Computed values

## Heusler SnPd2Sc
HSE06 results
density of states within about 0.2 eV of the Fermi level: 0.356 states/eV per atom
mean Fermi velocity: 6.758 10⁵ m/s

## Ti3Mo2Al [P4/mmm]
LDA results
density of states within about 0.2 eV of the Fermi level: 0.983 states/eV per atom

## MgY2Zn [Fm-3m]
r2SCAN results
density of states within about 0.2 eV of the Fermi level: 0.978 states/eV per atom
mean Fermi velocity: 2.949 10⁵ m/s
Drude plasma energy (mean over directions): 3.153 eV
resistivity times mean free path, ρλ (mean over directions): 15.82 10⁻¹⁶ Ω m²

## NiSn2 [Fm-3m]
r2SCAN results
remark: doubtful
density of states within about 0.2 eV of the Fermi level: 0.371 states/eV per atom
mean Fermi velocity: 8.619 10⁵ m/s

## Ti3VCN [Imm2]
r2SCAN results
density of states within about 0.2 eV of the Fermi level: 0.494 states/eV per atom
Drude plasma energy (mean over directions): 2.334 eV
resistivity times mean free path, ρλ (mean over directions): 26.46 10⁻¹⁶ Ω m²

## TiGe3 [I4/mmm]
LDA results
density of states within about 0.2 eV of the Fermi level: 0.603 states/eV per atom
mean Fermi velocity: 4.660 10⁵ m/s

## PtZnSb [F-43m]
PBEsol results
density of states within about 0.2 eV of the Fermi level: 0.338 states/eV per atom
mean Fermi velocity: 9.383 10⁵ m/s
Drude plasma energy (mean over directions): 6.531 eV
resistivity times mean free path, ρλ (mean over directions): 11.61 10⁻¹⁶ Ω m²

## In4AsP3 [Pm-3m], -2% uniaxial strain along [110]
LDA results
density of states within about 0.2 eV of the Fermi level: 0.567 states/eV per atom

## Mo5NbRh2 [P-4m2], on the lattice of Ta5NbRh2
HSE12+SOC results
density of states within about 0.2 eV of the Fermi level: 0.832 states/eV per atom

## GaIn3Se6 [R3]
optB88-vdW results
density of states within about 0.2 eV of the Fermi level: 0.158 states/eV per atom

## Ni4PdCo [Cmmm], +2.25% biaxial strain in the (001) plane
LDA results
density of states within about 0.2 eV of the Fermi level: 1.522 states/eV per atom
spin polarisation near the Fermi level: -79.08 %
largest spin moment on one atom: 1.808 μB

## fluorite-type NiSi2, +3% uniaxial strain along [110], other dimensions held
LDA results
density of states within about 0.2 eV of the Fermi level: 0.307 states/eV per atom
mean Fermi velocity: 6.699 10⁵ m/s

## InAgZnCa [F-43m]
r2SCAN results
density of states within about 0.2 eV of the Fermi level: 0.304 states/eV per atom
mean Fermi velocity: 9.361 10⁵ m/s

## W2Al [I4/mmm]
r2SCAN+SOC results
density of states within about 0.2 eV of the Fermi level: 0.701 states/eV per atom
mean Fermi velocity: 3.875 10⁵ m/s

## Lu3MgO [Pm-3m]
WC results
density of states within about 0.2 eV of the Fermi level: 0.477 states/eV per atom

## NiPtMoW [Pmmm]
WC results
density of states within about 0.2 eV of the Fermi level: 0.888 states/eV per atom
mean Fermi velocity: 3.373 10⁵ m/s

## InNi6Ti [P4/mmm]
PBEsol results
density of states within about 0.2 eV of the Fermi level: 0.828 states/eV per atom
shear modulus (Hill average): 85.73 GPa
Young's modulus (Hill average): 224.5 GPa
elastic constant C11: 264.9 GPa
elastic constant C12: 163.4 GPa
elastic constant C13: 162.3 GPa

## Sr2CuO3 [Immm]
EV93 results
density of states within about 0.2 eV of the Fermi level: 0.119 states/eV per atom

## Ru2SrP2 [I4/mmm]
HSE06 results
density of states within about 0.2 eV of the Fermi level: 0.232 states/eV per atom

## InPd5 [R32], on the lattice of Ag5In
HSE06 results
density of states within about 0.2 eV of the Fermi level: 0.469 states/eV per atom

## Pd2TaP2 [P-3m1]
HSE06 results
density of states within about 0.2 eV of the Fermi level: 0.353 states/eV per atom

## Pd7V [Fm-3m]
r2SCAN+rVV10 results
density of states within about 0.2 eV of the Fermi level: 1.261 states/eV per atom
spin polarisation near the Fermi level: 44.77 %
largest spin moment on one atom: 2.124 μB

## PdNiTi4 [Cmmm]
r2SCAN results
density of states within about 0.2 eV of the Fermi level: 0.634 states/eV per atom

## AlCoIrNi [Pmmm]
WC results
density of states within about 0.2 eV of the Fermi level: 1.231 states/eV per atom
mean Fermi velocity: 2.537 10⁵ m/s
spin polarisation near the Fermi level: -25.08 %
largest spin moment on one atom: 1.040 μB